| formula | space group | method | bulk modulus [GPa] |
|---|---|---|---|
| BaY₂O₄ (barium yttrium oxide) | No. 59 | r2SCAN+rVV10 | 94 |
| Zn₃CuBa₄Si₁₉ | No. 161 | r2SCAN meta-GGA | 78 |
| Sr₃RbN₈ | No. 129 | r2SCAN+rVV10 | 58 |
| Lu₄CaNaKO₈ | No. 11 | r2SCAN meta-GGA | 74 |
| Al₂Sc₃ | No. 136 | DFT (PBEsol) | 76 |
| Sr3FeGaO6 | Cmmm | r2SCAN+U | 124 |
| In₁₂GeSi₁₂Se₃₅ | No. 8 | r2SCAN+rVV10 | 32 |
| CdHg₂TeSe₂ | No. 36 | r2SCAN+rVV10 | 49 |
| PtPbI₆ | No. 163 | r2SCAN+rVV10 | 14 |
| spinel cadmium aluminum oxide | - | r2SCAN+rVV10 | 199 |
| RhScTe | No. 186 | r2SCAN meta-GGA | 115 |
| Ti28Au12Si2C21 | P-1 | r2SCAN meta-GGA | 176 |
| Au₃Cu₄PbO₁₂ | No. 3 | r2SCAN meta-GGA | 134 |
| CdMg₃Se₄ | No. 215 | r2SCAN+rVV10 | 51 |
| Sn₇Co₁₆Fe₈Si | No. 225 | r2SCAN meta-GGA | 186 |
| Al₂NiBe₂GeO₈ | No. 26 | r2SCAN+U | 220 |
| Cd3Ga2Ge3O12 | Ia-3d | r2SCAN meta-GGA | 156 |
| BeMgSe₂ | No. 122 | r2SCAN+rVV10 | 64 |
| WCu₂O₄ | No. 15 | r2SCAN meta-GGA | 87 |
| Th2Tc3CoSi4 | Ccce | r2SCAN meta-GGA | 158 |
| Ti15Sn4WO40 | P-1 | r2SCAN meta-GGA | 205 |
| Pa₂GeO₆ | No. 2 | r2SCAN meta-GGA | 55 |
| Cu(HSO₄)₂ (copper(II) bisulfate) | No. 14 | DFT (PBEsol) | 28 |
| TcIn₃₀TlO₃₂ | No. 99 | r2SCAN meta-GGA | 93 |